DFT results

amorphous InGaZnO4 of low density (4.75 g/cm³), Ga atom (bonded to 4 O at 1.80 to 1.93 Å), defect-free, quenched sample 2 | r2SCAN meta-GGA (remark: such values missed their lab check; a learned potential made the glass) | quadrupole coupling C_Q of ⁷¹Ga: 24.6 MHz | field-gradient asymmetry η: 0.67